Calculated properties

When the gas-phase dissociation ZnEt(iPr) → Zn(iPr) + C2H5 is calculated with ωB97M-V//ωB97X-D3(BJ) (remark: not checked against measurements), the bond dissociation energy at 0 K is 2.74 eV. We ran ωB97M-V//ωB97X-D3(BJ) on the AsF + Cl channel of gas-phase AsFCl dissociation (remark: not checked against measurements) and found that its bond dissociation energy at 0 K is 3.32 eV.